Computed values

According to revPBE+D3(BJ), AsB4N2P [P1] has a mean density of states in a window of roughly ±0.4 eV centred on E_F of 0.146 states/eV per atom.
At the r2SCAN meta-GGA level, AlAs5In4(010) surface [Cm] (film thickness 6.5 Å) shows a conduction band minimum below the vacuum level of 4.5 eV.
According to HSE06@PBE, CuPt-ordered AsIn2P has a computed lowest direct band-gap energy E_dir of 0.729 eV.
At the DFT (PBEsol) level, a N(O) center (site 3 of 3) in monoclinic Ga2O3 (1 out of 18) shows a total magnetic moment per cell of 1 Bohr magnetons and a maximum local spin moment of 0.590 Bohr magnetons.
At the r2SCAN meta-GGA level, O substituting for N (site 2 of 3) in GaAl5N6 [P31m] (1 in 18) shows a substitution energy E_sub of -0.2 eV.
According to DFT-LDA, the (11-20) surface of SnGe [R-3m] (8.6 Å film, hydrogen-capped) (remark: doubtful: it includes the strain energy of another functional's geometry) has a surface energy referenced to the bulk and molecular H2 of 0.248 J/m^2.
According to DFT (PBE), a neutral Ge vacancy (site 8 of 8) in Ge2Si [P3m1] (36-atom cell) has a mean outward relaxation of the nearest neighbours around the defect of -0.431 Å and a largest host-atom relaxation distance of 0.434 Å.
According to PBE+D3(BJ), an atomically thin sheet of BiS3Sb [Cm] (1 ML) has a formation enthalpy of -0.3 eV per atom.